Calculated properties

| Compound | Case | Theory | Remark | Result |
|---|---|---|---|---|
| (V_N + 2H) defect near the interface of Si3N4 with the Si(001) substrate | z = 2.1 Å into amorphous Si3N4, with z = 0 at interface 1 | TASK | one site in one model; a metastable level in HSE06; the same calculation in HSE06 missed its lab check | Et − Ev (+1/0), Si 0.19 eV |
| an O vacancy with 2 N in place of 2 O beside it near the interface of HfO2 on Si(001) | 0.3 Å into the amorphous HfO2 from interface 1, the upper (001) face of Si against HfO2 | DFT (r2SCAN) | one site in one model; one charge is only metastable; the defect moves or rebonds away from this site; includes a wider rearrangement of the stack; its rebonding leaves an atom further out short of a bond; the same calculation in HSE06 missed its lab check | Et − Ev (0/-1), Si 2.65 eV; Et − Ev (0/-2), Si 1.67 eV |
| interstitial H near the interface of SiO2 on Si(001) | 0.6 Å into the amorphous SiO2 from interface 1, bonded to 2 Si at charge +1, bonded to 1 Si at charge -1 | HISS | one site in one model; its depth differs with its charge; the same calculation in HSE06 missed its lab check | Et − Ev (+1/-1), Si 1.12 eV |
| interstitial O near the interface of ZrO2/SiO2 on Si(001) | 2.4 Å into the amorphous SiO2 from interface 3, the second interface of SiO2 with ZrO2, bonded to 2 Si at charge 0, bonded to 2 Si at charge -2 | hybrid DFT (HSE06) | one site in one model; one charge is only metastable; the defect moves or rebonds away from this site; not converged with the cell's size; this method missed its lab check | Et − Ev (0/-1), Si -0.26 eV; (0/-1) charge transition level below the CBM of Si 1.38 eV; 0/-1 CTL referenced to the VBM of amorphous ZrO2 3.04 eV; (0/-1) charge transition level below the CBM of amorphous ZrO2 2.02 eV; 0/-1 CTL referenced to the VBM of amorphous SiO2 3.56 eV; (0/-1) charge transition level below the CBM of amorphous SiO2 3.91 eV |
| O vacancy near an interface of the Hf0.5Zr0.5O2/SiO2/Si(001) stack | 0.1 Å into the amorphous Hf0.5Zr0.5O2 from interface 2, the first interface of SiO2 with Hf0.5Zr0.5O2, at a site bonded to 1 Si + 2 Zr | HISS | one site in one model; the defect moves or rebonds away from this site; includes a wider rearrangement of the stack; a lower state of another sort isn't counted; not converged with the cell's size; a lower structure may be missing; the same calculation in HSE06 missed its lab check | Et − Ev (+2/0), Si 1.02 eV |
| missing Si atom close to the HfSiO4/Si(001) heterointerface | 0.4 Å into the Si from interface 1, the upper (001) face of Si against HfSiO4, at a site bonded to 2 O + 2 Si | DFT (r2SCAN) | one site in one model; a metastable level in HSE06; includes a wider rearrangement of the stack; not converged with the cell's size; the same calculation in HSE06 missed its lab check | Et − Ev (-1/-2), Si 0.64 eV |